Calculated properties

Cu₂O(100) with 5.6×10¹⁴ cm⁻² bridging OH (copper native oxide model), reaction O-H* + Ru(cymene)(chd) → O-Ru(chd)(cymene·H)* (Ru(cymene)(chd) = (1,3-cyclohexadiene)(p-cymene)ruthenium), 1.43 nm² cell, gas at 10 Pa by transition-state theory on rev-vdW-DF2//r²SCAN+rVV10 (remark: this method missed its lab check on sticking probabilities; a lower path may exist; crowded by its periodic images; with estimated vibrations) → log10 of the rate constant from the adsorbed state in s⁻¹ at 250 °C -6.0
a-Ta₂O₅ (4.7 OH/nm²), reaction Ru(tmm)(CO)3 → Ru(tmm)(CO)2* + CO (Ru(tmm)(CO)3 = tricarbonyl(trimethylenemethane)ruthenium) at a full inhibitor layer of bis(dimethylamino)dimethylsilane (bound by SiMe2(NMe2)2 + H* → SiC4H12N* + C2H7N; 3.1 per nm²), 1.27 nm² cell, gas at 10 Pa by transition-state theory on rev-vdW-DF2//r²SCAN+rVV10 (remark: not checked against measurements; from a constrained structure, not a true saddle; one patch of a glass that a learned potential made; the slab has a lower form; with estimated vibrations) → log10 of the rate constant from the adsorbed state in s⁻¹ at 250 °C -31.1
clean (100)-oriented TiN surface, reaction Ru(EtCp)(dmpd) → Ru(EtCp)* + dmpd* (Ru(EtCp)(dmpd) = (2,4-dimethylpentadienyl)(ethylcyclopentadienyl)ruthenium) at a full inhibitor layer of 3-hexyne (bound by hexyne → C6H9* + ½ H2; 2.8 per nm²), 1.78 nm² cell, gas at 10 Pa by transition-state theory on rev-vdW-DF2//r²SCAN+rVV10 (remark: not checked against measurements; from a constrained structure, not a true saddle; with estimated vibrations) → log10 of the rate constant from the adsorbed state in s⁻¹ at 250 °C -38.8
bare W(110), reaction Mo(MeCp)(CO)2(NO) → Mo(MeCp)(CO)(NO)* + CO* (Mo(MeCp)(CO)2(NO) = dicarbonyl(methylcyclopentadienyl)(nitrosyl)molybdenum) at a full inhibitor layer of butanethiol (bound by BuSH → C4H9* + S* + ½ H2; 2.7 per nm²), 1.48 nm² cell, gas at 10 Pa by transition-state theory on optB88-vdW//r²SCAN+rVV10 (remark: not checked against measurements; from a constrained structure, not a true saddle; the inhibitors move aside, over an unknown barrier; the top may be a constrained point on the way into the layer; with estimated vibrations) → log10 of the rate constant from the adsorbed state in s⁻¹ at 250 °C -0.7
bare Ru(0001) slab, reaction [C5H6O2]H* + Hf(MeCp)2Me(OMe) → [C5H6O2]Hf(MeCp)2(OMe)* + CH4 (Hf(MeCp)2Me(OMe) = methoxo(methyl)bis(methylcyclopentadienyl)hafnium) at a full inhibitor layer of acetylacetone (enol) (bound by Hacac → C5H7O2* + ½ H2; 2.5 per nm²), less one molecule per cell,, 1.57 nm² cell, gas at 10 Pa by transition-state theory on rev-vdW-DF2//r²SCAN+rVV10 (remark: not checked against measurements; with estimated vibrations) → log10 of the rate constant from the adsorbed state in s⁻¹ at 250 °C -1.6
Cl/Si(100)-(2×1) at one Cl per dimer atom, reaction Cl* + Si2H6 → SiH3* + SiH3Cl, 1.18 nm² cell, gas at 10 Pa by transition-state theory on ωB97M-V//r²SCAN+rVV10 (remark: r2SCAN+rVV10 missed its lab check on sticking probabilities; a higher saddle may lie on the way; a lower, reacted state exists; the saddle covers only part of the step; with estimated vibrations) → log10 of the rate constant from the adsorbed state in s⁻¹ at 250 °C -11.6
a-Al₂O₃ (7.2 OH/nm²), reaction [CHO2]* + MoO2Cl2 → Cl* + [CHO2]MoO2Cl* at a full inhibitor layer of HCOOH (bound by HCOOH + OH* → CHO2* + H2O; 4.5 per nm²), 1.11 nm² cell, gas at 10 Pa by transition-state theory on ωB97M-V//r²SCAN+rVV10 (remark: not checked against measurements; an unconfirmed saddle; one patch of a glass that a learned potential made; the slab has a lower form; with estimated vibrations) → log10 of the rate constant from the adsorbed state in s⁻¹ at 400 °C 1.8
amorphous Si₃N₄ with 4.3×10¹⁴ cm⁻² NH₂ and 4.3×10¹⁴ cm⁻² NH, reaction N-H* + MoCp2H2 → N-MoH(C5H5)2* + H2 (MoCp2H2 = bis(cyclopentadienyl)dihydridomolybdenum) at a full inhibitor layer of acetylacetone (enol) (bound by Hacac + NH2* → C5H7O2* + NH3; 3.4 per nm²), less one molecule per cell,, 1.16 nm² cell, gas at 10 Pa by transition-state theory on HSE06-D3(BJ)//r²SCAN+rVV10 (remark: not checked against measurements; a spectator ligand has slipped on or left its metal; an unconfirmed saddle; its edge-sharing tetrahedra may be unusually reactive; one patch of a glass that a learned potential made; the slab has a lower form; with estimated vibrations) → log10 of the rate constant from the adsorbed state in s⁻¹ at 250 °C -21.3